Computed values

interstitial C near the polar-face SiO2/4H-SiC interfaces, model 3 (3.6 Å into the 4H-SiC from interface 2, the C face, (000-1), of 4H-SiC against SiO2, bonded to 1 C + 3 Si at charge +2, bonded to 1 C + 3 Si at charge -2) was studied in HISS (remark: one site in one model; includes a wider rearrangement of the stack; not converged with the cell's size; its depth differs with its charge; the same calculation in HSE06 missed its lab check), where its defect effective U parameter centered on charge state -1 equals 1.00 eV.